amorphous InGaZnO₄ (a-InGaZnO₄), Zn atom (neighbours O at 1.92, 1.96 and 1.97 Å; nearest metal Ga at 2.94 Å; 1.75 Å from the defect) with the most spin in its sphere at an O vacancy (charge +1; the missing O was bonded to 3 In and 1 Zn; nearest metals Zn at 1.8 Å, In at 2.2 Å, In at 2.4 Å, In at 2.5 Å and Zn at 3.0 Å) by r2SCAN (remark: not checked against measurements; a learned potential made the glass; the isotropic part lacks core polarization; this form is never the stable one in HSE06) → A_iso(⁶⁷Zn) 310 MHz, smallest-magnitude ⁶⁷Zn A-tensor principal component 300 MHz, intermediate-magnitude principal value of the ⁶⁷Zn hyperfine tensor 300 MHz, principal ⁶⁷Zn hyperfine coupling constant of largest magnitude 331 MHz